DFT results

| crystal | space group | case | method | remark | result |
|---|---|---|---|---|---|
| tetragonal TiNbMoRu₄Ag | P4mm | superlattice with a 2 + 2 repeat | MS-PBEl | - | density of states N(E) averaged over approximately E_F ± 0.4 eV 0.474 states/eV per atom |
| monoclinic Al₂SeSBr₂ | Pm | - | PBEsol+D3 | - | effective mass of electrons 0.29 m_e |
| orthorhombic RbKCu₂C₄ | Pmmm | superlattice with a 2 + 2 repeat | DFT-PBEsol | - | formation enthalpy 0.4 eV atom⁻¹ |
| tetragonal YLuLa₆O₂ | P4/mmm | superlattice with a 1 + 1 repeat | r2SCAN+D3(BJ)-ATM | - | formation enthalpy -1.3 eV atom⁻¹ |
| monoclinic La₂AgAuO₄ | P2 | superlattice with a 2 + 2 repeat | DFT-HSE06 | - | formation enthalpy -2.3 eV atom⁻¹ |
| cubic ZrMnCoPb | F-43m | - | DFT-r2SCAN | not the ground state; doubtful: the cells may be in different spin or electronic states, so their differences needn't come from the stated change | formation enthalpy 0.0 eV atom⁻¹ |
| CsRb3Pt2Bi2Sb2 | Cm | 2 + 2 superlattice | DFT-r2SCAN | doubtful | hole effective mass m_h* harmonically averaged over directions 0.344 m_e |
| PdPtSe4 | P21/c | 1 + 1 superlattice | DFT-PBEsol | - | formation enthalpy -0.3 eV atom⁻¹ |
| tetragonal Sr₂SiGeO₆ | P4/mmm | superlattice with a 1 + 1 repeat | DFT-PBEsol | - | effective mass of electrons 0.24 m_e |
| Co4Ni | Immm | - | DFT-PBEsol | - | theoretical band gap 0.0 eV |
| CaCoAuSiGe | P-4m2 | 2 + 2 superlattice | DFT-r2SCAN | doubtful | atomic volume 18 A^3/atom |
| tetragonal MnCuCo₄Sn₂ | P4/mmm | superlattice with a 1 + 1 repeat | DFT-r2SCAN | doubtful: it relaxed to a cell whose proportions differ from the given one's by over 8% | polycrystalline transverse sound velocity 2.857 km s⁻¹; Θ_D (elastic) 399.9 K |
| rhombohedral Hf₂Au₂InGa | R3m | superlattice with a 2 + 2 repeat | PET-MAD-S 1.6 (machine-learned potential) | - | Voigt–Reuss–Hill shear modulus 36.63 GPa; aggregate Young's modulus Y (VRH) 100.1 GPa; VRH Poisson's ratio 0.367; polycrystalline P-wave velocity 3.763 km s⁻¹; polycrystalline transverse sound velocity 1.727 km s⁻¹; Θ_D (elastic) 209.7 K |
| tetragonal TiAu₂ | I4/mmm | - | optPBE-vdW | - | density of states N(E) averaged over approximately E_F ± 0.4 eV 0.738 states/eV per atom; DOS spin polarization near E_F 27.83 %; largest single-site spin moment (m_max) 0.322 μ_B |
| tetragonal Ti₂CO | P4/mmm | - | DFT-HSE06 | - | theoretical band gap 0.0 eV |
| Ba2CPNIBr | Cm | 1 + 1 superlattice | MS2 | - | absorption edge at α = 10 μm⁻¹ 3.289 eV; reflectance at 589 nm 13.28 %; 589 nm refractive index 2.147; imaginary part of the refractive index at 589 nm 0.000; 193 nm refractive index 2.014; imaginary part of the refractive index at 193 nm 0.965 |